First-principles data

Crystal & Symmetry & System & Theory & Result & expt. \\
\hline
WZrSe2Te2 & #156 & - & rev-vdW-DF2 & theoretical density 7.562 g/cc; ⟨d_NN⟩ 2.708 angstrom; lattice parameter along the a axis 3.593 angstrom; cell length c 27.04 angstrom; Zr-site bond length averaged over the 6 nearest neighbours 2.739 angstrom & - \\
hexagonal La2O3 & P-3m1 & - & DFT (PBEsol) & lattice parameter along the a axis 3.905 angstrom; cell length c 6.036 angstrom; theoretical density 6.789 g/cc; ⟨d_NN⟩ 2.418 angstrom; minimum first-shell distance around O 2.348 angstrom; longest center-to-vertex distance in the O coordination polyhedron 2.697 angstrom & a = 3.938 Å, density 6.51 g/cm³ (hexagonal, X-ray) \\
Zr4PtZn & C2/m & - & PBE+rVV10L & density of electronic states g(E) within roughly 0.2 eV on either side of the Fermi level 0.693 states/eV per atom & - \\
Be2ScN2Cl & #187 & - & SevenNet-l3i5+D3(BJ) (machine-learned potential) & minimum optical phonon frequency ω_min at the Γ point (imaginary modes negative) 81.00 cm⁻¹ & - \\
In2SeS & #160 & - & PBE+D3(BJ) & mean atomic volume 27 A^3/atom & - \\
TlSe-type thallium indium disulfide & - & applied [001]–[100] shear of +4.5% & DFT (PBEsol) & E(ε) − E(0) 1.685 meV/atom; τ 0.484 GPa & - \\
GaAl2AsSb2 & #156 & - & DFT (PBE) & lattice parameter along the a axis 4.285 angstrom; cell length c 10.49 angstrom; theoretical density 4.401 g/cc; ⟨d_NN⟩ 2.586 angstrom & - \\
B2NAs & #25 & - & rev-vdW-DF2 & formation energy from the elements 0.1 eV atom⁻¹ & - \\
Pb4GeSeTe4 & #160 & biaxially strained by -1.6% in the (0001) plane & MACE-MPA-0 (machine-learned potential) & E(ε) − E(0) 2.791 meV/atom; mean in-plane stress (negative in compression) -0.854 GPa & - \\
MgCdHF3 & Cmcm & +1.5% biaxial strain in the (001) plane, other dimensions held & GLLB-SC & directionally averaged hole effective mass (harmonic mean) 3.112 m0 & - \\
W2Sn2S3Se5 & #156 & - & PBE+D3(BJ) & lattice parameter along the a axis 3.429 angstrom; cell length c 24.88 angstrom; theoretical density 7.184 g/cc; ⟨d_NN⟩ 2.590 angstrom; minimum first-shell distance around W 2.476 angstrom; longest center-to-vertex distance in the W coordination polyhedron 2.567 angstrom & - \\
BaZrSi3O9 & P-6c2 & - & DFT (PBE) & formation energy from the elements -3.0 eV atom⁻¹ & - \\